formula  space group  theory  result
As2 Se3 Sn6 Te1  C2/m  r2SCAN+rVV10  mean Bader basin volume (Sn) 23.2 Å³; mean Bader basin volume (As) 27.4 Å³; mean Bader basin volume (Te) 34.1 Å³; mean Bader basin volume (Se) 29.3 Å³
Mg1 Ni1 Ti1 Zn1  F-43m  r2SCAN  mean Bader basin volume (Mg) 5.3 Å³; mean Bader basin volume (Ti) 11.5 Å³; mean Bader basin volume (Ni) 21.2 Å³; mean Bader basin volume (Zn) 19.7 Å³